Calculated properties

| formula | space group | system | functional | net spin magnetic moment per cell [μB] | max. atomic spin moment ms [μB] |
|---|---|---|---|---|---|
| Sr2HFCl2 | P-4m2 | Se_Cl, 1 out of 16 | r2SCAN+D3(BJ)-ATM | 1 | 0.623 |